RPBE run on Ga dangling bond back-bonded to three N atoms near the interface of SiO2 on the polar faces of Al0.25Ga0.75N, 0.6 Å into the Al0.25Ga0.75N from interface 1, the metal face, (0001), of Al0.25Ga0.75N against SiO2, total charge 0, reaction: Ga• + H2O → Ga-OH + H (remark: one path at one site in one model; the released atom ends up bonded, not free; the products have a lower arrangement; not checked against measurements) finished: reaction energy = 1.41 eV
RPBE run on interfacial As dangling bond (two Ga and one As back-bond) in Al2O3 on As-terminated GaAs(001), 1.6 Å into the GaAs from interface 2, the lower As-terminated (001) face of GaAs against Al2O3, total charge 0, reaction: As-H + H′2 → As-H′ + HH′ (remark: one path at one site in one model; an end point may not be fully relaxed; the path dips below its end; not checked against measurements) finished: reaction energy = 0.00 eV